DFT results

With DFT-r2SCAN, we obtain for the point defect Ge_Al in 3R-CuAlO2 (biaxial ε∥ = +0.8% on (0001), doping level 1/7) (remark: doubtful: it includes the strain energy of another functional's geometry) a substitutional energy of 6.24 eV.

Calculations on CoNiGeSi [Pmm2] with SevenNet-0 (machine-learned potential) (remark: doubtful: it relaxed to a cell whose proportions differ from the given one's by over 8%) yield a volume per atom of 12.2 Å³/atom.

With DFT-PBE, we obtain for rock-salt ZrN(001) (9.2 Å thick film) a mean NN distance of 2.211 Å, a film thickness t from the outermost nuclear positions of 6.941 Å and a shortest interatomic distance of 2.127 Å.

With DFT-r2SCAN, we obtain for the (110) surface of TiSnS4 [Imma] (10.2 Å film) (remark: doubtful: it includes the strain energy of another functional's geometry) a surface formation energy of 0.34 J/m^2.

Calculations on the (001) surface of Ni [Fm-3m] (6.9 Å film) with PET-OMat-S (machine-learned potential) yield a surface formation energy of 2.45 J/m^2. In the lab, Ni (Fm-3m) shows a mean surface energy of 2.28 J/m² (crystal-vapor).

Calculations on a neutral Y-on-Tl antisite in antiperovskite Y3TlC [Pm-3m] (40-atom cell, from the pure elements) with DFT-PBEsol yield a formation enthalpy of 3.43 eV.

Calculations on the point defect N_C in Zr2CS MAX phase (25% N doping) with DFT (LDA) yield a D(E) averaged from about 0.4 eV below to about 0.4 eV above EF of 0.294 states/eV per atom.

With DFT-r2SCAN, we obtain for the point defect Al_Cd in Pd5CdSe [P4/mmm] (1 out of 4) (remark: doubtful: it includes the strain energy of another functional's geometry) a substitutional energy of -1.22 eV.

Calculations on Be2Zn3SeSTe3 [Pm] with DFT-PBE yield an electron band mass of 0.15 m₀.

Calculations on the point defect S_N (next to 3 Ga and 1 In) in In2GaAl2N5 [R3m] (1 out of 15) with DFT (LDA) yield a calculated max. energy gap near EF of 0.675 eV and a calculated HOMO-LUMO gap of 0.000 eV.

Calculations on HfSnO4(010) [Cmmm] (6.8 Å thick film) with DFT-PBEsol yield an electron affinity χ of 4.93 eV.

Calculations on a sheet of 2H-WTe2 [P63/mmc] (2 layers) with rVV10 yield a calculated electronic band gap of 0.97 eV. As measured, WTe2 (1T') has a band gap of 0.06 eV (monolayer, film, epitaxial, approximate, spin-orbit gap, STS and ARPES).